DFT results

Task: estimate the r2SCAN+SOC result for AlIn₂As₂Sb (Cm, monoclinic).
Answer: calculated band-gap energy 0.39 eV